Calculated properties

Task: estimate the PBEsol result for LaYIn<sub>6</sub> (P4/mmm).
Answer: electron-phonon resistivity at room temperature along the direction of highest conductivity 15.37 μΩ·cm, ratio of the resistivity along the least conductive direction to that along the most conductive 1.02, resistivity due to phonon scattering at 77 K, calculated with Ziman's formula 3.13 μΩ·cm, relative temperature coefficient of the electron-phonon resistivity, d(ln ρ)/dT, at room temperature 0.346 % per K, electron momentum relaxation time at room temperature (Drude model) 9.4 fs and PBEsol plasma energy 5.79 eV

Q: What does PBEsol give for SrHg2In2 (I4/mmm)?
A: The electron-phonon resistivity at room temperature along the direction of highest conductivity is 15.66 μΩ·cm, the ratio of the resistivity along the least conductive direction to that along the most conductive is 1.66, the resistivity due to phonon scattering at 77 K, calculated with Ziman's formula is 4.12 μΩ·cm, the relative temperature coefficient of the electron-phonon resistivity, d(ln ρ)/dT, at room temperature is 0.339 % per K, the electron momentum relaxation time at room temperature (Drude model) is 8.3 fs and the PBEsol plasma energy is 5.72 eV.

Task: estimate the r2SCAN result for Sm<sub>2</sub>AlGe<sub>6</sub> (C2/m).
Answer: electron-phonon resistivity at room temperature along the direction of highest conductivity 31.06 μΩ·cm

Task: estimate the PBEsol result for ScZrOs<sub>2</sub> (Fm-3m).
Answer: electron-phonon resistivity at room temperature along the direction of highest conductivity 5.18 μΩ·cm, ratio of the resistivity along the least conductive direction to that along the most conductive 1.00, resistivity due to phonon scattering at 77 K, calculated with Ziman's formula 0.77 μΩ·cm, relative temperature coefficient of the electron-phonon resistivity, d(ln ρ)/dT, at room temperature 0.366 % per K, electron momentum relaxation time at room temperature (Drude model) 24.5 fs and PBEsol plasma energy 6.21 eV